Calculated properties

We ran PBEsol on rescaled r2SCAN geometries on an isolated 1.16 nm thick (100) slab of Ir (space group Fm-3m, cubic) (6-atomic-layer slab, ordered Cl adsorption on the top side at a coverage of 6.7 × 10¹⁴ atoms/cm², conduction along [001] at 300 K) (remark: not checked against measurements) and found that its ballistic conductance per unit width for a Fermi level shift of -0.2 eV is 21.7 G₀/nm, its ballistic conductance per unit width for a Fermi level shift of -0.1 eV is 20.2 G₀/nm, its ballistic conductance per unit width for a Fermi level shift of +0.1 eV is 19.4 G₀/nm and its ballistic conductance per unit width for a Fermi level shift of +0.2 eV is 19.1 G₀/nm.
When an isolated 0.62 nm thick (111) slab of Cu (space group Fm-3m, cubic) (3-atomic-layer slab, ordered F adsorption on the top side at a coverage of 9 × 10¹⁴ atoms/cm², conduction along [1-21] at 300 K) is calculated with PBEsol on rescaled r2SCAN geometries (remark: not checked against measurements), the ballistic conductance per unit width for a Fermi level shift of -0.2 eV is 7.62 G₀/nm, the ballistic conductance per unit width for a Fermi level shift of -0.1 eV is 7.71 G₀/nm, the ballistic conductance per unit width for a Fermi level shift of +0.1 eV is 7.63 G₀/nm and the ballistic conductance per unit width for a Fermi level shift of +0.2 eV is 7.43 G₀/nm.
When a free-standing 0.71 nm thick (111) film of Ag (space group Fm-3m) (3 atomic layers, 300 K, current along [1-21]) is calculated with r2SCAN meta-GGA (remark: not checked against measurements), the ballistic conductance per unit width for a Fermi level shift of -0.2 eV is 7.78 G₀/nm, the ballistic conductance per unit width for a Fermi level shift of -0.1 eV is 8.19 G₀/nm, the ballistic conductance per unit width for a Fermi level shift of +0.1 eV is 8.45 G₀/nm and the ballistic conductance per unit width for a Fermi level shift of +0.2 eV is 8.30 G₀/nm.
We ran r2SCAN meta-GGA on an isolated 1.06 nm thick (110) slab of IrAl (space group Pm-3m, cubic) (5-atomic-layer slab, ordered N adsorption on the top side at a coverage of 7.9 × 10¹⁴ atoms/cm², conduction along [1-10] at 300 K) (remark: not checked against measurements; the adsorbed layer is unstable against desorbing as molecules) and found that its ballistic conductance per unit width for a Fermi level shift of -0.2 eV is 7.27 G₀/nm, its ballistic conductance per unit width for a Fermi level shift of -0.1 eV is 6.52 G₀/nm, its ballistic conductance per unit width for a Fermi level shift of +0.1 eV is 5.01 G₀/nm and its ballistic conductance per unit width for a Fermi level shift of +0.2 eV is 4.58 G₀/nm.
When an isolated 3.03 nm thick (110) slab of Al3Sc (space group Pm-3m, cubic) (21 atomic planes, both outermost planes Al, [001] transport at 300 K) is calculated with r2SCAN meta-GGA (remark: not checked against measurements), the G_ball/W is 19.9 G₀/nm, the Sharvin conductance per unit area is 0.509 ×10¹⁵ S/m², the conductance per unit cross section relative to bulk in the ballistic limit is 0.876 and the bulk-normalized conductivity (CRTA, same τ as bulk) is 0.662.
We ran r2SCAN meta-GGA on an isolated 0.61 nm thick (111) slab of TiN (space group Fm-3m, cubic) (5 atomic planes, both outermost planes Ti, [10-1] transport at 300 K) (remark: not checked against measurements; magnetic here, unlike the bulk, perhaps spuriously) and found that its G_ball/W is 4.97 G₀/nm, its Sharvin conductance per unit area is 0.630 ×10¹⁵ S/m², its conductance per unit cross section relative to bulk in the ballistic limit is 0.502, its bulk-normalized conductivity (CRTA, same τ as bulk) is 0.228 and its majority-spin ballistic conductance fraction G_maj/(G_maj + G_min) is 17 %.
When an isolated 0.67 nm thick (110) slab of W (space group Im-3m, cubic) (3-atomic-layer slab, ordered N adsorption on the top side at a coverage of 7 × 10¹⁴ atoms/cm², conduction along [001] at 300 K) is calculated with PBEsol + non-self-consistent spin-orbit coupling on rescaled r2SCAN geometries (remark: not checked against measurements), the G_ball/W is 7.85 G₀/nm, the Sharvin conductance per unit area is 0.909 ×10¹⁵ S/m², the conductance per unit cross section relative to bulk in the ballistic limit is 1.02, the bulk-normalized conductivity (CRTA, same τ as bulk) is 0.682 and the ballistic conductance ratio G/G_clean (same crystallographic direction) is 0.693.
When a free-standing 3.02 nm thick (111) film of CoAl (space group Pm-3m) (37 atomic layers, both faces Al-terminated, 300 K, current along [1-21]) is calculated with r2SCAN on rescaled PBEsol geometries (remark: not checked against measurements), the G_ball/W is 14.2 G₀/nm, the Sharvin conductance per unit area is 0.364 ×10¹⁵ S/m², the conductance per unit cross section relative to bulk in the ballistic limit is 0.941 and the bulk-normalized conductivity (CRTA, same τ as bulk) is 0.699.
We ran PBEsol on rescaled r2SCAN geometries on a free-standing 1.71 nm thick (0001) film of Ru (space group P63/mmc) (8 atomic layers, 300 K, current along [11-20]) (remark: not checked against measurements) and found that its ballistic conductance per unit width for a Fermi level shift of -0.2 eV is 34.6 G₀/nm, its ballistic conductance per unit width for a Fermi level shift of -0.1 eV is 33.8 G₀/nm, its ballistic conductance per unit width for a Fermi level shift of +0.1 eV is 34.0 G₀/nm and its ballistic conductance per unit width for a Fermi level shift of +0.2 eV is 35.2 G₀/nm.
We ran PBEsol on rescaled r2SCAN geometries on an isolated 2.38 nm thick (111) slab of Au (space group Fm-3m, cubic) (10 atomic layers thick, [10-1] transport direction, T = 300 K) (remark: not checked against measurements) and found that its G_ball/W is 28.1 G₀/nm, its Sharvin conductance per unit area is 0.924 ×10¹⁵ S/m², its conductance per unit cross section relative to bulk in the ballistic limit is 1.01 and its bulk-normalized conductivity (CRTA, same τ as bulk) is 0.960.
We ran r2SCAN meta-GGA on an isolated 0.23 nm thick (110) slab of WSi2 (space group I4/mmm, tetragonal) (1 ML, T = 300 K, I ∥ [1-1-1]) (remark: not checked against measurements; magnetic here, unlike the bulk, perhaps spuriously) and found that its G_ball/W is 4.95 G₀/nm, its Sharvin conductance per unit area is 1.69 ×10¹⁵ S/m², its conductance per unit cross section relative to bulk in the ballistic limit is 11.1, its bulk-normalized conductivity (CRTA, same τ as bulk) is 12.9 and its majority-spin ballistic conductance fraction G_maj/(G_maj + G_min) is 41 %.
When an isolated 1.84 nm thick (110) slab of CuAl2 (space group I4/mcm, tetragonal) (17-layer slab, Al-terminated on both sides, outermost Al–Al interlayer spacing 1.35 Å before relaxation, ordered O adlayer on the top surface at 4.9 atoms/nm², transport along [1-1-1] at 300 K) is calculated with PBEsol on rescaled r2SCAN geometries (remark: not checked against measurements), the G_ball/W is 14.0 G₀/nm, the Sharvin conductance per unit area is 0.587 ×10¹⁵ S/m², the conductance per unit cross section relative to bulk in the ballistic limit is 0.597, the bulk-normalized conductivity (CRTA, same τ as bulk) is 0.390 and the ballistic conductance ratio G/G_clean (same crystallographic direction) is 0.728.
We ran PBEsol on rescaled r2SCAN geometries on an isolated 5.07 nm thick (111) slab of Al (space group Fm-3m, cubic) (22 atomic layers thick, [1-21] transport direction, T = 300 K) (remark: not checked against measurements) and found that its G_ball/W is 81.1 G₀/nm, its Sharvin conductance per unit area is 1.23 ×10¹⁵ S/m², its conductance per unit cross section relative to bulk in the ballistic limit is 0.821 and its bulk-normalized conductivity (CRTA, same τ as bulk) is 0.679.
We ran r2SCAN meta-GGA on a free-standing 0.44 nm thick (100) film of Ru2Si (space group Pnma) (10 atomic layers, both faces Ru-terminated and cut 0.18 Å above the next Si layer, 300 K, current along [001]) (remark: not checked against measurements; magnetic here, unlike the bulk, perhaps spuriously; functionals differ widely on its moments; a lower magnetic state may have been missed) and found that its ballistic conductance per unit width for a Fermi level shift of -0.2 eV is 2.81 G₀/nm, its ballistic conductance per unit width for a Fermi level shift of -0.1 eV is 2.54 G₀/nm, its ballistic conductance per unit width for a Fermi level shift of +0.1 eV is 3.19 G₀/nm and its ballistic conductance per unit width for a Fermi level shift of +0.2 eV is 3.61 G₀/nm.
We ran PBEsol on rescaled r2SCAN geometries on an isolated 1.85 nm thick (010) slab of TiSi2 (space group Fddd, orthorhombic) (a < b < c, 27 atomic layers thick, both surfaces Si-terminated, cut 0.72 Å above the next Ti plane, T = 300 K, transport along [100]) (remark: not checked against measurements) and found that its G_ball/W is 13.3 G₀/nm, its Sharvin conductance per unit area is 0.558 ×10¹⁵ S/m², its conductance per unit cross section relative to bulk in the ballistic limit is 0.830 and its bulk-normalized conductivity (CRTA, same τ as bulk) is 0.577.
When a free-standing 0.68 nm thick (100) film of Mo3Al (space group Pm-3n) (5 atomic layers, both faces Al/Mo-terminated, 300 K, current along the more conductive in-plane <100> axis) is calculated with RPBE on rescaled r2SCAN geometries (remark: not checked against measurements; functionals differ widely on its moments), the G_ball/W is 7.44 G₀/nm, the Sharvin conductance per unit area is 0.840 ×10¹⁵ S/m², the conductance per unit cross section relative to bulk in the ballistic limit is 1.49 and the bulk-normalized conductivity (CRTA, same τ as bulk) is 1.62.